crystal  case  method  remark  result
EtNH2 adsorbed on bare α-Al2O3(0001)  coverage 0.73 per nm², intact  r²SCAN+rVV10  -  E_def(surface) 0.32 eV; E_def(adsorbate) 0.04 eV; interaction energy of the deformed adsorbate and surface -2.51 eV; E_ads,nl (nonlocal dispersion part of the adsorption energy) -0.25 eV
Si(nPr)(OMe)3 adsorbed on β-Si3N4(0001) with 6.0 NH2 and 6.0 NH per nm²  undissociated, 0.67 molecules/nm²  r²SCAN+rVV10  -  E_def(surface) 0.03 eV; E_def(adsorbate) 0.02 eV; interaction energy of the deformed adsorbate and surface -0.82 eV; E_ads,nl (nonlocal dispersion part of the adsorption energy) -0.44 eV
WF6 on α-cristobalite SiO2(101) with 4.9 F/nm²  undissociated, 0.61 molecules/nm²  r²SCAN+rVV10  -  E_def(surface) 0.01 eV; E_def(adsorbate) 0.01 eV; interaction energy of the deformed adsorbate and surface -0.35 eV; E_ads,nl (nonlocal dispersion part of the adsorption energy) -0.22 eV
ZrCl4 on TiN(111) capped by 1 ML O in the N lattice sites of the next layer  undissociated, 1.08 molecules/nm²  r²SCAN+rVV10  an idealized termination; at best metastable, as a reacted form is lower in r2SCAN+rVV10  E_def(surface) 0.01 eV; E_def(adsorbate) 0.01 eV; interaction energy of the deformed adsorbate and surface -0.51 eV; E_ads,nl (nonlocal dispersion part of the adsorption energy) -0.38 eV; ΔZPE of adsorption 0.01 eV; highest normal-mode wavenumber of the adsorbate in the harmonic approximation 425 cm⁻¹
clean p(2×2) Si(100) with tilted (buckled) surface dimers and adsorbed H2O  undissociated, 0.85 molecules/nm²  r²SCAN+rVV10  -  E_def(surface) 0.15 eV; E_def(adsorbate) 0.02 eV; interaction energy of the deformed adsorbate and surface -1.11 eV; E_ads,nl (nonlocal dispersion part of the adsorption energy) -0.10 eV; ΔZPE of adsorption 0.10 eV; highest normal-mode wavenumber of the adsorbate in the harmonic approximation 3636 cm⁻¹
HBr/Rh(111), clean surface  undissociated, 1.01 molecules/nm²  r²SCAN+rVV10  at best metastable, as a reacted form is lower in r2SCAN+rVV10  E_def(surface) 0.04 eV; E_def(adsorbate) 0.01 eV; interaction energy of the deformed adsorbate and surface -0.62 eV; E_ads,nl (nonlocal dispersion part of the adsorption energy) -0.23 eV; ΔZPE of adsorption 0.02 eV; highest normal-mode wavenumber of the adsorbate in the harmonic approximation 2425 cm⁻¹
Hf(OiPr)4 adsorbed on amorphous HfO2 with 6.7 OH per nm²  coverage 0.42 per nm², intact  r²SCAN+rVV10  one small patch, and a learned potential made the glass  E_def(surface) 1.70 eV; E_def(adsorbate) 1.54 eV; interaction energy of the deformed adsorbate and surface -6.65 eV; E_ads,nl (nonlocal dispersion part of the adsorption energy) -1.10 eV
Ta(NMe2)5 adsorbed on bare rutile TiO2(110)  undissociated, 0.87 molecules/nm²  r²SCAN+rVV10  the gap nearly closes, so it's sensitive to the cell and method  E_def(surface) 0.06 eV; E_def(adsorbate) 0.14 eV; interaction energy of the deformed adsorbate and surface -1.33 eV; E_ads,nl (nonlocal dispersion part of the adsorption energy) -0.80 eV
Hf(OMe)4 adsorbed on bare Cu(111)  undissociated, 1.14 molecules/nm²  r²SCAN+rVV10  -  E_def(surface) 0.14 eV; E_def(adsorbate) 1.27 eV; interaction energy of the deformed adsorbate and surface -2.80 eV; E_ads,nl (nonlocal dispersion part of the adsorption energy) -0.81 eV
CF4 adsorbed on bare NiAl(110)  coverage 1.08 per nm², intact  r²SCAN+rVV10  -  E_def(surface) 0.00 eV; E_def(adsorbate) 0.00 eV; interaction energy of the deformed adsorbate and surface -0.18 eV; E_ads,nl (nonlocal dispersion part of the adsorption energy) -0.13 eV; ΔZPE of adsorption 0.01 eV; highest normal-mode wavenumber of the adsorbate in the harmonic approximation 1242 cm⁻¹
ZrCp(NMe2)3 adsorbed on θ-TaN(0001), with a full layer of NH in the places of the next N  undissociated, 1.12 molecules/nm²  r²SCAN+rVV10  an idealized termination  E_def(surface) 0.03 eV; E_def(adsorbate) 0.08 eV; interaction energy of the deformed adsorbate and surface -1.02 eV; E_ads,nl (nonlocal dispersion part of the adsorption energy) -0.84 eV
(3-aminopropyl)triethoxysilane adsorbed on Mo(110), with half a layer of O in threefold hollows (2×1)  undissociated, 0.55 molecules/nm²  r²SCAN+rVV10  -  E_def(surface) 0.23 eV; E_def(adsorbate) 0.20 eV; interaction energy of the deformed adsorbate and surface -2.67 eV; E_ads,nl (nonlocal dispersion part of the adsorption energy) -0.86 eV
tricarbonyl(2,3-dimethylbutadiene)ruthenium adsorbed on bare α-MoO3(010)  undissociated, 0.77 molecules/nm²  r²SCAN+rVV10  the gap nearly closes, so it's sensitive to the cell and method  E_def(surface) 0.05 eV; E_def(adsorbate) 0.02 eV; interaction energy of the deformed adsorbate and surface -0.70 eV; E_ads,nl (nonlocal dispersion part of the adsorption energy) -0.49 eV
AlCl3 on hydroxylated monoclinic ZrO2(001) with 7.5 bridging OH per nm²  undissociated, 0.93 molecules/nm²  r²SCAN+rVV10  -  E_def(surface) 2.30 eV; E_def(adsorbate) 2.76 eV; interaction energy of the deformed adsorbate and surface -7.90 eV; E_ads,nl (nonlocal dispersion part of the adsorption energy) -0.52 eV; ΔZPE of adsorption 0.04 eV; highest normal-mode wavenumber of the adsorbate in the harmonic approximation 557 cm⁻¹
bare rutile GeO2(110) with atomic Cl adsorbed  coverage of 0.93 nm⁻²  r²SCAN+rVV10  -  E_def(surface) 0.91 eV; interaction energy of the deformed adsorbate and surface -2.12 eV; E_ads,nl (nonlocal dispersion part of the adsorption energy) -0.19 eV; ΔZPE of adsorption 0.03 eV; highest normal-mode wavenumber of the adsorbate in the harmonic approximation 286 cm⁻¹
AlCl3 on a fluorinated bixbyite In2O3(111) slab with 3.4 F in bridging sites per nm²  undissociated, 0.56 molecules/nm²  r²SCAN+rVV10  a bond of the surface opens  E_def(surface) 0.86 eV; E_def(adsorbate) 0.74 eV; interaction energy of the deformed adsorbate and surface -4.46 eV; E_ads,nl (nonlocal dispersion part of the adsorption energy) -0.35 eV; ΔZPE of adsorption 0.04 eV; highest normal-mode wavenumber of the adsorbate in the harmonic approximation 704 cm⁻¹
ClF3 adsorbed on Ge(100)-(2×1), with one Cl on each dimer atom  coverage 0.78 per nm², intact  r²SCAN+rVV10  at best metastable, as a reacted form is lower in r2SCAN+rVV10  E_def(surface) 0.14 eV; E_def(adsorbate) 0.17 eV; interaction energy of the deformed adsorbate and surface -0.82 eV; E_ads,nl (nonlocal dispersion part of the adsorption energy) -0.25 eV; ΔZPE of adsorption 0.01 eV; highest normal-mode wavenumber of the adsorbate in the harmonic approximation 667 cm⁻¹